DFT results

compound & space group & system & method & remark & result \\
\hline
bixbyite In2O3 & Ia-3 & C on O's site next to Mo on In's site, charge +1, C1 symmetry, local vibrational mode: the only one, mainly a stretch of Mo-C & RPBE at r2SCAN's lattice & its lab check passed, but had no case like this & harmonic wavenumber 978 cm-1 \\
monoclinic (P21/c) ZrO2 with Si on 3.12% of the cation sites and uncompensated vacancies on 1.56% of the O sites & - & stress-free, one quasi-random Zr31SiO63 cell & r²SCAN & not checked against measurements & mean static permittivity (at fixed strain) 19.5; mean optical permittivity 4.97; lowest principal static permittivity (at fixed strain) 16.3; middle principal static permittivity (at fixed strain) 20.0; highest principal static permittivity (at fixed strain) 22.2 \\
stack of two identically oriented WSe2 monolayers gliding from the AbA BcB to the AbA CaC arrangement & - & biaxially strained by -4%, stacking written from the bottom layer up, anion sites capitalized & HSE06-D3(BJ) on r2SCAN+rVV10 geometries & not checked against measurements & change in the electrostatic potential step (vacuum above minus below) 63.5 mV; switchable 2D polarization (half the magnitude of the change in the vertical dipole per area) 0.281 pC/m \\
free-standing HfO2 slab (parent phase: antipolar orthorhombic Pbca, orientation: (100), cation layers: 6) & - & H2O adsorbed on both surfaces at 1 per 26 Å² each, indexed to lattice parameters 10.0, 5.2 and 5.0 Å & LDA on r2SCAN+rVV10 geometries & not checked against measurements; sensitive to the arrangement of H & magnitude of the difference between its faces' vacuum levels 0.00 eV \\
gas-phase reaction BCl2(NEt2) → BCl2(NHEt) + C2H4 & - & - & PBE0-D3(BJ) & not checked against measurements & activation enthalpy at 298 K (one step) 335.0 kJ/mol; activation entropy at 298 K and 1 bar (one step) 16 J/(mol K) \\
CH2CH(ads) on Mo(110) & - & - & rev-vdW-DF2 & some starts fell apart, so it may be short-lived & net Bader charge on the adsorbate -1.00 e; work function change on adsorption (one adsorbate per 1.12 nm²) -0.27 eV; highest harmonic wavenumber of the adsorbate 2956 cm-1 \\
gaseous ZnEt(nBu) & - & name: butyl(ethyl)zinc & binary-encounter-Bethe (BEB) theory on Hartree-Fock orbitals with an ωB97M-V threshold & not checked against measurements & total electron-impact ionization cross section at 10 eV 0.265 Å²; total electron-impact ionization cross section at 12 eV 0.755 Å²; total electron-impact ionization cross section at 15 eV 2.51 Å²; total electron-impact ionization cross section at 20 eV 6.75 Å²; total electron-impact ionization cross section at 30 eV 12.9 Å²; total electron-impact ionization cross section at 50 eV 18.1 Å² \\
4H-carborundum & - & boron–carbon complex (B_C–C_i), 4H polytype, charge -1, Cs symmetry, local vibrational mode: the highest of 3 found about its light atoms, shared by the defect's C and B & r²SCAN & - & harmonic wavenumber 1359 cm-1; harmonic wavenumber (¹⁰B in place of ¹¹B at the defect's B) 1397 cm-1; harmonic wavenumber (¹³C in place of ¹²C at the defect's C) 1337 cm-1 \\